When an O-for-C substitution in β-silicon carbide (charge +2, no free-carrier scattering, 1e20 defects/cm³, 300 K, relaxation-time approximation) is calculated with HSE06 (partly with r2SCAN force constants) + T-matrix and Boltzmann transport (remark: the same calculation in r2SCAN missed its lab check on dopants that give free carriers; the defect's scattering is probably a little low; may not be converged in the phonon mesh), the vibrational frequency below which modes carry 50% of the phonon heat flux is 3.4 THz and the phonon mean free path at 50% cumulative thermal conductivity is 1100 nm.